First-principles data

1. Heusler NbCo₂Al (space group Fm3̄m, cubic), Cd-on-Nb substitution, 1/8 substitution: SevenNet-l3i5 (machine-learned potential) energy of substitution 1.45 eV
2. Ga8N3P3Sb2 (space group Pm), neutral N interstitial, 32-atom cell: WC near-Fermi-level density of states (DOS, window half-width ≈ 0.4 eV) 0.134 states/eV per atom
3. Zr5Se4 (space group I4/m), (001) surface, 5.4 Å film: PET-MAD-S 1.6 (machine-learned potential) γ_surf 1.27 J m⁻²
4. Mg₂RhBiO₆ (space group R3, rhombohedral), Ti-on-Rh substitution, 1/4 substitution: r2SCAN+rVV10 (remark: doubtful: it includes the strain energy of another functional's geometry) energy of substitution -7.08 eV
5. Fe₂Ir (space group Cmcm, orthorhombic): SevenNet-0 (machine-learned potential) (remark: not the ground state) volume per atom 12.2 Å³/atom
6. ordered In₀.₅Ga₀.₁₂₅Al₀.₃₇₅Sb (space group R3m, rhombohedral), neutral Ga-on-In antisite defect (site 1 of 2), 32 atoms per supercell, pure elements as reference: GGA-PBEsol formation energy -0.09 eV
7. NaMnSi2O6 (space group C2/c), Ni substituting for Mn, 1 in 4: HSE calculated largest E_g near the Fermi energy 2.519 eV, calculated energy gap between occupied and unoccupied states 2.519 eV, net μ_spin per cell 13 μ_B, maximum atom-resolved spin moment 3.470 μ_B
8. SnZnSSe (space group P3m1, trigonal), 2D sheet, 3-layer stack: r2SCAN+rVV10 (remark: doubtful: the cells may differ in a second way, such as a distortion that only some of them made, so their differences needn't come from the stated change) electron effective mass 0.49 m₀